Simulation summary

PBEsol run on hP12-tungsten diboride, Cr_W, on 1 of 16 sublattice sites finished: substitution energy = -0.14 eV
MACE-MPA-0 (machine-learned potential) run on Ti2HfCN2 (I4/mmm), Pb_Ti, on 1 of 10 sublattice sites finished: substitution energy = 6.74 eV
PBE run on 2H-WSe2 (P63/mmc), Bi substituting for W, 1 in 8 (remark: doubtful: it includes the strain energy of another functional's geometry) finished: substitution energy = 4.86 eV
PBEsol run on HfMoAs4 (Cm), Sb substituting for As (next to 3 As, 2 Hf and 3 Mo), 1 in 24 finished: substitution energy = 0.48 eV
r2SCAN+rVV10 run on RuCo4Si10 (C2/m), Fe_Co (site 1 of 2), on 1 of 8 sublattice sites finished: substitution energy = 0.90 eV
LDA run on ordered Hf0.5Zr0.5O2 (P-4m2), La_Hf, on 1 of 4 sublattice sites (remark: doubtful: it includes the strain energy of another functional's geometry) finished: substitution energy = 3.26 eV
PBE+D3 run on chalcopyrite copper indium selenide, Al_In, on 1 of 8 sublattice sites (remark: doubtful: it includes the strain energy of another functional's geometry) finished: substitution energy = -0.66 eV
MACE-MPA-0 (machine-learned potential) run on ordered RuGe0.25Si0.75 (R3), B_Si, on 1 of 12 sublattice sites finished: substitution energy = 1.80 eV
LAK run on Sn3S5Se (P3m1), P substituting for S (site 1 of 5), 1 in 20 (remark: doubtful: it includes the strain energy of another functional's geometry) finished: substitution energy = 2.62 eV
SevenNet-l3i5+D3(BJ) (machine-learned potential) run on Sr2HfSnO6 (I4/m), Ga_Sn, on 1 of 4 sublattice sites finished: substitution energy = 1.13 eV
LAK run on WMoSe2Te2 (P-6m2), Cl substituting for Se, 1 in 8 (remark: doubtful: it includes the strain energy of another functional's geometry) finished: substitution energy = 0.39 eV
LDA run on NbCrAlC (P63mc), Cl substituting for C, 1 in 8 finished: substitution energy = 2.16 eV
PET-OMat-S+D3(BJ) (machine-learned potential) run on ordered Cs0.25Rb0.75H (Pm-3m), Ba_Cs, on 1 of 4 sublattice sites finished: substitution energy = -0.39 eV
PBE run on ordered InP0.75As0.25 (R3m), Pb_In (site 3 of 4), on 1 of 16 sublattice sites (remark: doubtful: it includes the strain energy of another functional's geometry) finished: substitution energy = 1.29 eV
r2SCAN run on ordered MoS1.25Se0.75 (P3m1), Bi_Mo (site 1 of 4), on 1 of 12 sublattice sites (remark: doubtful: it includes the strain energy of another functional's geometry) finished: substitution energy = 5.65 eV
PET-MAD-S 1.6+D3(BJ) (machine-learned potential) run on ordered Ga0.5Al0.5As (Pmn21), Zn_Ga, on 1 of 8 sublattice sites finished: substitution energy = 0.53 eV
PBE run on Zn6S5Te (P3m1), Sb_Zn (site 2 of 6), on 1 of 18 sublattice sites finished: substitution energy = 2.99 eV
r2SCAN run on Hf4TiC2N3 (Cm), Ta_Hf (site 2 of 4), on 1 of 12 sublattice sites finished: substitution energy = 0.64 eV
PBEsol run on CuCrS2 (R3m), Ni substituting for Cu, 1 in 7 finished: substitution energy = 0.04 eV
PBE run on nickel (Ni), Ag_Ni, on 1 of 27 sublattice sites finished: substitution energy = 1.16 eV
PBE+D3 run on barium hexafluorostannate (BaSnF6) (R-3), In_Sn, on 1 of 4 sublattice sites (remark: doubtful: it includes the strain energy of another functional's geometry) finished: substitution energy = 3.90 eV
MACE-MPA-0 (machine-learned potential) run on β-trisilicon tetranitride, Ga_Si, on 1 of 12 sublattice sites finished: substitution energy = 3.08 eV
PET-OMat-S (machine-learned potential) run on NbWSe2Te2 (P3m1), Sb_Te (next to 3 Nb), on 1 of 8 sublattice sites (remark: doubtful: it includes the strain energy of another functional's geometry) finished: substitution energy = 1.13 eV
PBE run on ordered W0.5Mo0.5S0.5Se1.5 (P3m1), vanadium substituting for Mo, on 1 of 4 sublattice sites (remark: doubtful: it includes the strain energy of another functional's geometry) finished: substitution energy = -0.04 eV
rev-vdW-DF2 run on Pb2ZnO3 (P4mm), Ag_Zn (site 1 of 2), on 1 of 4 sublattice sites finished: substitution energy = 2.07 eV
MACE-MPA-0 (machine-learned potential) run on Pt3Ni5Si8 (Pm), Au_Ni (site 5 of 5), on 1 of 10 sublattice sites finished: substitution energy = 1.60 eV
TPSS run on chalcopyrite magnesium silicon arsenide, P_As, on 1 of 16 sublattice sites (remark: doubtful: it includes the strain energy of another functional's geometry) finished: substitution energy = -0.25 eV
LDA run on GaAlO3 (R-3), Pb_Al, on 1 of 8 sublattice sites (remark: doubtful: it includes the strain energy of another functional's geometry) finished: substitution energy = 8.31 eV
PBEsol run on Ba5Si3 (P4/ncc), Ga substituting for Si (next to 1 Si), 1 in 12 finished: substitution energy = 0.31 eV
r2SCAN run on Hf2Ta2NbC5 (Cm), Zr_Ta (site 2 of 2), on 1 of 6 sublattice sites finished: substitution energy = -0.70 eV
MACE-MPA-0 (machine-learned potential) run on Si4CGe3 (Amm2), Sb_Si (next to 2 C), on 1 of 16 sublattice sites finished: substitution energy = 0.01 eV
PET-OMat-S (machine-learned potential) run on In3Ga3As4Sb2 (P3m1), Se_Sb (next to 4 Ga), on 1 of 6 sublattice sites finished: substitution energy = -0.47 eV